Q: What does r²SCAN give for Ti4CdAu (Pmmn) (remark: doubtful: it relaxed to a cell whose proportions differ from the given one's by over 8%)?
A: The elastic Debye temperature θD is 284.7 K.

Q: What does PBEsol give for ordered SrSe0.8Te0.2 (I4/m)?
A: The elastic stiffness constant C33 is 100.4 GPa, the elastic stiffness constant C44 is 19.53 GPa, the Poisson's ratio (Hill) is 0.238, the aggregate compressional wave velocity VP is 4.103 km s⁻¹, the shear sound speed (polycrystalline) is 2.407 km s⁻¹ and the elastic Debye temperature θD is 252.5 K.

Task: estimate the PBEsol result for MnRuRhGe (F-43m) (-1% biaxial strain in the (001) plane).
Answer: atomic orbital magnetic moment (most magnetic element) 0.032 Bohr magnetons, strain-induced change in total energy 2.542 meV per atom and mean in-plane stress σ∥ (positive = tensile) -3.012 GPa

Q: What does r²SCAN give for ordered Na0.8K0.2I (R-3m) (on the lattice of Na4AgI5)?
A: The CBM effective mass is 0.29 m0.

Task: estimate the r²SCAN result for OsBi6O12 (R-3).
Answer: volume 15.1 Å³ per atom

Task: estimate the HSE06 result for ZrCo4Cu (F-43m) (spins tetrahedral).
Answer: total magnetic moment per atom 0.00 μB/atom

Q: What does PBEsol give for Co5Pd4Ni (P3m1) (+2% uniaxial strain along [1-100], other dimensions held)?
A: The total magnetic moment per atom is 1.09 μB/atom.

Task: estimate the PBEsol result for Mo4AgGeC2 (P-6m2).
Answer: formation energy per atom -0.03 eV atom⁻¹